Calculated properties

1. CsSrBr$_{2}$Cl [#6]: LAK CBM effective mass 0.39 mₑ